Computed values

crystal  space group  system  theory  maximum drift velocity of electrons [10⁷ cm/s]  field at which electrons reach 90% of their maximum velocity [kV/cm]  drift velocity of electrons at 100 kV/cm [10⁷ cm/s]  mean energy of electrons at 100 kV/cm [eV]  mean velocity of electrons over their first 50 nm at 100 kV/cm [10⁷ cm/s]  electron mobility along the field by Monte Carlo [cm²/(V s)]
ordered Mg0.75Zn0.25O  No. 8  bands: hse06, direction: fastest, kelvin: 300, field: 100, length: 50  ensemble Monte Carlo (on r2SCAN's valleys corrected by HSE06)  2.56  430  1.26  0.057  1.18  330